Within DFT-PBEsol, a Ti-for-Sc substitution (Ti_Sc) (site 2 of 2) in Sc6SiSe3S2 [C2/m, #12] (1-in-18 replacement) is found to have an electronic density of states near the Fermi level (within about 0.4 eV) of 0.458 states/eV per atom.
VFe2Pd4Pt2 [C2/m, #12] was studied in MACE-MPA-0 (machine-learned potential), where its V/N equals 14.5 Å3/atom.